Fe3Sn (space group P63/mmc, No. 194), (10-10) surface, t_film = 4.6 Å | r²SCAN | average DOS within approximately ±0.2 eV of the Fermi level: 0.597 states/eV per atom | spin polarization ratio near the Fermi energy: -42.97 % | largest local magnetic moment (spin contribution): 2.748 Bohr magnetons
MnPdS2 (space group R-3m, No. 166), (10-10) surface, t_film = 4.5 Å | PBEsol | average DOS within approximately ±0.2 eV of the Fermi level: 0.614 states/eV per atom | spin polarization ratio near the Fermi energy: -6.33 % | largest local magnetic moment (spin contribution): 2.198 Bohr magnetons
Nb5WMo4 (space group P4/mmm), (101) surface, 6.3 Å film | r²SCAN (remark: doubtful) | average DOS within approximately ±0.2 eV of the Fermi level: 0.889 states/eV per atom
MgIrRhAl (space group F-43m, No. 216), (110) surface, t_film = 4.3 Å | r²SCAN | average DOS within approximately ±0.2 eV of the Fermi level: 0.869 states/eV per atom
PdNiSn4 (space group P21/c), (001) surface, 10.2 Å film | PBEsol | average DOS within approximately ±0.2 eV of the Fermi level: 0.424 states/eV per atom
Ta4MnSi (space group P4/mcc, No. 124), (101) surface, t_film = 3.9 Å | PBEsol | average DOS within approximately ±0.2 eV of the Fermi level: 0.959 states/eV per atom
Mg2Ir3Sb (space group P-3m1, No. 164), (10-10) surface, t_film = 3.8 Å | r²SCAN | average DOS within approximately ±0.2 eV of the Fermi level: 0.927 states/eV per atom
ZrNb3Al2C2 (space group P3m1), (11-20) surface, 7.8 Å film | HSE06 | average DOS within approximately ±0.2 eV of the Fermi level: 0.387 states/eV per atom
CaPtAl2 (space group R3m, No. 160), (11-20) surface, t_film = 4.3 Å | r²SCAN (remark: doubtful) | average DOS within approximately ±0.2 eV of the Fermi level: 0.495 states/eV per atom
Mn2Sn3O8 (space group C2/m, No. 12), (100) surface, t_film = 10.0 Å | PBEsol | average DOS within approximately ±0.2 eV of the Fermi level: 0.043 states/eV per atom | spin polarization ratio near the Fermi energy: 96.69 % | largest local magnetic moment (spin contribution): 4.140 Bohr magnetons
Ag9Cu (space group P4/m, No. 83), (110) surface, t_film = 4.5 Å | LDA (remark: doubtful: the k-mesh, or the interpolation on it, may be too coarse) | average DOS within approximately ±0.2 eV of the Fermi level: 0.235 states/eV per atom
VMo4Ir5 (space group P4/mmm, No. 123) | vdW-DF-cx | average DOS within approximately ±0.2 eV of the Fermi level: 0.703 states/eV per atom
La5CoAu2 (space group Pbam, No. 55), (100) surface, t_film = 13.5 Å | PBEsol | average DOS within approximately ±0.2 eV of the Fermi level: 1.127 states/eV per atom
HfZr4C5 (space group I4/mmm), (110) surface, 7.0 Å film | HISS | average DOS within approximately ±0.2 eV of the Fermi level: 0.061 states/eV per atom
Nb2MoGa2 (space group P4/mbm, No. 127), (101) surface, t_film = 7.8 Å | HSE06 | average DOS within approximately ±0.2 eV of the Fermi level: 0.403 states/eV per atom
B11 TiAu (space group P4/nmm), (100) surface, 5.0 Å film | MS-B86bl | average DOS within approximately ±0.2 eV of the Fermi level: 1.482 states/eV per atom
Au7Cu2 (space group P-62m, No. 189) | r2SCAN+D3(BJ) | average DOS within approximately ±0.2 eV of the Fermi level: 0.260 states/eV per atom
Fe3As (space group Pm-3m, No. 221), (111) surface, t_film = 6.2 Å | r2SCAN+rVV10 | average DOS within approximately ±0.2 eV of the Fermi level: 0.852 states/eV per atom | spin polarization ratio near the Fermi energy: -51.55 % | largest local magnetic moment (spin contribution): 3.021 Bohr magnetons | orbital moment m_orb of the most strongly magnetic element: 0.048 Bohr magnetons
Sc2RhGa3 (space group P63/mmc, No. 194), (10-10) surface, t_film = 4.5 Å | r2SCAN+rVV10 | average DOS within approximately ±0.2 eV of the Fermi level: 0.705 states/eV per atom
TiPt2 (space group Immm, No. 71) | LDA | average DOS within approximately ±0.2 eV of the Fermi level: 0.648 states/eV per atom | mean Fermi velocity ⟨vF⟩: 4.159 10⁵ m/s
Mg3Y3PtSi2 (space group P-62m), (10-10) surface, 18.6 Å film | HSE06 | average DOS within approximately ±0.2 eV of the Fermi level: 0.253 states/eV per atom
LaPt3Al2 (space group Cmcm), (110) surface, 19.0 Å film | rev-vdW-DF2 | average DOS within approximately ±0.2 eV of the Fermi level: 0.478 states/eV per atom
V3B2 (space group P4/mbm, No. 127), (101) surface, t_film = 6.6 Å | r²SCAN | average DOS within approximately ±0.2 eV of the Fermi level: 0.551 states/eV per atom
Zr2PtPdGa2 (space group P-6m2, No. 187), (11-20) surface, t_film = 6.7 Å | PBEsol | average DOS within approximately ±0.2 eV of the Fermi level: 0.845 states/eV per atom
BaMg2AuZn (space group I4mm), (100) surface, 6.7 Å film | MS1 (remark: doubtful) | average DOS within approximately ±0.2 eV of the Fermi level: 0.702 states/eV per atom
RuPt2 (space group I4/mmm), (001) surface, 11.7 Å film | PBEsol | average DOS within approximately ±0.2 eV of the Fermi level: 1.263 states/eV per atom
Nb8Au (space group I4/mmm), (101) surface, 6.4 Å film | HSE06 | average DOS within approximately ±0.2 eV of the Fermi level: 0.779 states/eV per atom
TaFeB (space group P-62m, No. 189), (10-10) surface, t_film = 20.5 Å | PBEsol (remark: doubtful: the cells may be in different spin or electronic states, so their differences needn't come from the stated change) | average DOS within approximately ±0.2 eV of the Fermi level: 0.611 states/eV per atom
NbCu2, (110) film, about 10 Å thick ({100} on the underlying cubic axes), with Ru for the outermost Cu | HSE06 | average DOS within approximately ±0.2 eV of the Fermi level: 0.605 states/eV per atom
Ti3Zr2C2N3 (space group C2/m, No. 12), (100) surface, t_film = 13.5 Å | PBEsol | average DOS within approximately ±0.2 eV of the Fermi level: 0.371 states/eV per atom
CrZrCN (space group R3m, No. 160) | r²SCAN (remark: not the ground state) | average DOS within approximately ±0.2 eV of the Fermi level: 0.302 states/eV per atom | mean Fermi velocity ⟨vF⟩: 4.052 10⁵ m/s | spin polarization ratio near the Fermi energy: 55.58 % | largest local magnetic moment (spin contribution): 2.638 Bohr magnetons
Hf5In3 (space group P4/mmm, No. 123), (110) surface, t_film = 10.9 Å | r²SCAN | average DOS within approximately ±0.2 eV of the Fermi level: 0.937 states/eV per atom